Computed values

According to DFT (PBEsol), La diffusion along the Σ5 (210)[001] symmetric tilt grain boundary in fcc Rh (remark: the same calculation in r2SCAN missed its lab check; may depend on the cell's width) has a migration barrier of the La interstitial or interstitialcy (along [001]) of 1.99 eV and a migration barrier of the La interstitial or interstitialcy (along [1-20]) of 1.99 eV.